wurtzite GaN in P63mc, S on N's site next to a vacancy of Ga, net spin 1 μB at charge -1 and 0 μB at charge -2 by r2SCAN (remark: from an extrapolated curve; such barriers missed their lab check, and real ones can be far lower) => classical h⁺ capture barrier (CCD curve crossing, q_initial = -2) 1.40 eV
MgO in Fm-3m, Pb on Mg's site, net spin 0 μB at charge +2 and 1 μB at charge +1 by r2SCAN (remark: such barriers missed their lab check, and real ones can be far lower) => classical electron-capture energy barrier from the crossing of the configuration-coordinate curves, initial charge +2 0.89 eV, Marcus electron-capture barrier, q = +2 0.91 eV, classical h⁺ capture barrier (CCD curve crossing, q_initial = +1) 0.15 eV, Marcus barrier for hole capture in charge state +1 0.10 eV
corundum (aluminum(III) oxide), magnesium–hydrogen defect pair (Mg_Al–H_i), overall spin moment 2 μB when the defect charge is +2, 1 μB when it is +1 by DD-r2SCAN (remark: it has rearranged away from the named sites; one charge is never the lowest (negative U); such barriers missed their lab check, and real ones can be far lower) => classical h⁺ capture barrier (CCD curve crossing, q_initial = +1) 0.00 eV, Marcus barrier for hole capture in charge state +1 0.00 eV
zinc-blende gallium monoarsenide, antimony at the gallium position (Sb_Ga), overall spin moment 0 μB when the defect charge is +2, 1 μB when it is +1 by r2SCAN (remark: from an extrapolated curve; such barriers missed their lab check, and real ones can be far lower) => classical electron-capture energy barrier from the crossing of the configuration-coordinate curves, initial charge +2 0.15 eV
beta-trisilicon tetranitride, germanium–hydrogen defect pair (Ge_Si–H_i), N↑ − N↓ equivalent to 1 μB at q = -2 and 0 μB at q = -3, higher-lying local minimum at q = -2 by r2SCAN (remark: it has rearranged away from the named sites; one charge is never the lowest (negative U); the pair isn't bound at some charges; from an extrapolated curve; such barriers missed their lab check, and real ones can be far lower) => classical h⁺ capture barrier (CCD curve crossing, q_initial = -3) 2.35 eV
rutile GeO2 in P42/mnm, Ag on Ge's site, net spin 1 μB at charge 0 and 2 μB at charge -1 by DD-r2SCAN (remark: from an extrapolated curve; such barriers missed their lab check, and real ones can be far lower) => classical h⁺ capture barrier (CCD curve crossing, q_initial = -1) 0.23 eV
bixbyite diindium trioxide in Ia-3, zinc at the indium position (Zn_In), In site with O coordination number 6 and average bond distance 2.19 Å, supercell moment 1 μB for charge 0, 0 μB for charge -1, metastable atomic arrangement for charge 0 by HSE06 (remark: the same atoms are lower as another defect; the host also self-traps holes; from an extrapolated curve; such barriers missed their lab check, and real ones can be far lower) => classical h⁺ capture barrier (CCD curve crossing, q_initial = -1) 0.04 eV
tetragonal strontium titanium trioxide, iridium at the titanium position (Ir_Ti), overall spin moment 1 μB when the defect charge is 0, 0 μB when it is -1 by HSE06 (remark: the carrier changes its orbital on the way; depends on the cell's size; may include a distortion of the host itself; from an extrapolated curve; such barriers missed their lab check, and real ones can be far lower) => classical h⁺ capture barrier (CCD curve crossing, q_initial = -1) 0.38 eV
rutile (titanium(IV) oxide), ruthenium at the titanium position (Ru_Ti), overall spin moment 2 μB when the defect charge is 0, 1 μB when it is -1 by DD-r2SCAN (remark: depends on the cell's size; the host also self-traps holes; such barriers missed their lab check, and real ones can be far lower) => classical h⁺ capture barrier (CCD curve crossing, q_initial = -1) 0.86 eV, Marcus barrier for hole capture in charge state -1 0.88 eV
HfZrO4 in Pc, vacancy of Hf, net spin 0 μB at charge 0 and 1 μB at charge -1 by HSE06 (remark: the same atoms are lower as another defect; a lower electronic state was found; the carrier changes its orbital on the way; one vibration describes it poorly; from an extrapolated curve; such barriers missed their lab check, and real ones can be far lower) => classical electron-capture energy barrier from the crossing of the configuration-coordinate curves, initial charge 0 0.02 eV
monoclinic zirconium(IV) oxide, iron at the zirconium position (Fe_Zr), overall spin moment 4 μB when the defect charge is 0, 5 μB when it is -1 by DD-r2SCAN (remark: the spin is unsure; the host also self-traps holes; from an extrapolated curve; such barriers missed their lab check, and real ones can be far lower) => classical h⁺ capture barrier (CCD curve crossing, q_initial = -1) 0.01 eV
zircon (ZrSiO4), lanthanum at the zirconium position (La_Zr), overall spin moment 2 μB when the defect charge is +1, 1 μB when it is 0 by HISS (remark: the carrier changes its orbital on the way; from an extrapolated curve; such barriers missed their lab check, and real ones can be far lower) => classical h⁺ capture barrier (CCD curve crossing, q_initial = 0) 0.11 eV, Marcus barrier for hole capture in charge state 0 0.12 eV
quartz (silicon(IV) oxide) in P3221, vacancy–hydrogen defect pair (V_O–H_i), N↑ − N↓ equivalent to 1 μB at q = 0 and 0 μB at q = -1, higher-lying local minimum at q = 0 by r2SCAN (remark: one charge is never the lowest (negative U); one vibration describes it poorly; such barriers missed their lab check, and real ones can be far lower) => classical electron-capture energy barrier from the crossing of the configuration-coordinate curves, initial charge 0 0.08 eV, Marcus electron-capture barrier, q = 0 0.00 eV
hexagonal boron nitride, boron-on-nitrogen antisite defect (B_N), overall spin moment 1 μB when the defect charge is +1, 0 μB when it is 0 by DD-r2SCAN (remark: one vibration describes it poorly; from an extrapolated curve; such barriers missed their lab check, and real ones can be far lower) => classical h⁺ capture barrier (CCD curve crossing, q_initial = 0) 0.14 eV
C in Fd-3m, Ge on C's site next to Mg on C's site, net spin 1 μB at charge -1 and 0 μB at charge -2 by r2SCAN (remark: it has rearranged away from the named sites; the pair isn't bound at some charges; one charge would lose its carrier to a band; such barriers missed their lab check, and real ones can be far lower) => classical electron-capture energy barrier from the crossing of the configuration-coordinate curves, initial charge -1 0.09 eV, Marcus electron-capture barrier, q = -1 0.09 eV
4H-carborundum, aluminum–silicon defect pair (Al_Si–Si_C), on the quasi-cubic site of C and the quasi-cubic site of Si, net spin 1 μB at charge 0 and 0 μB at charge -1 by HISS (remark: the pair isn't bound at some charges; such barriers missed their lab check, and real ones can be far lower) => classical electron-capture energy barrier from the crossing of the configuration-coordinate curves, initial charge 0 1.09 eV, Marcus electron-capture barrier, q = 0 1.16 eV, Marcus barrier for hole capture in charge state -1 0.81 eV